Calculated properties

Within r²SCAN50, TaAs (space group #109) (under +4.5% shear between [001] and [110]) is found to have an E(ε) − E(0) of 1.451 meV/atom and a stress in shear of 4.394 GPa.